Formula	Symmetry	System	Method	Remark	Result
FeFrF$_6$	R$\bar{3}$m	-	HSE06	doubtful: two programs disagree under PBEsol	theoretical band gap 4.1 eV
ordered In$_{0.25}$Ga$_{0.75}$P$_{0.25}$Sb$_{0.75}$	P3m1	+1% axial strain in the [0001] direction	PBEsol	-	lowest optical phonon at the zone centre (negative if imaginary) 29.51 cm⁻¹
Sn$_2$VS$_3$Se$_3$	R3	biaxially strained by +2.4% in the (0001) plane, cell otherwise fixed	rVV10	-	lowest optical phonon at the zone centre (negative if imaginary) 50.16 cm⁻¹
ZnBeGe$_2$P$_2$As$_2$	P1	-	PBEsol	-	volume 20 Å³/atom